{"compound": "Ca2Au12Zn5 intermetallic", "space_group": "R-3m, rhombohedral", "method": "r²SCAN", "minimum gold–zinc bond distance d_min [angstrom]": 2.62, "smallest zinc–zinc separation d_min [angstrom]": 2.69, "minimum calcium–gold bond distance d_min [angstrom]": 3.25}
{"compound": "La2Mg15Zn2 intermetallic", "space_group": "R-3m, rhombohedral", "method": "r²SCAN", "R(450 nm) [%]": 68, "R(550 nm) [%]": 70, "R(633 nm) [%]": 75, "R(650 nm) [%]": 75}
{"compound": "Ba8Bi3Br4P", "space_group": "R-3m, rhombohedral", "method": "r2SCAN+rVV10", "V/N [Å^3/atom]": 41.1}
{"compound": "Mo3Mn3B8", "space_group": "Pmm2", "method": "r²SCAN", "electronic DOS at the Fermi energy [per eV per atom]": 0.34}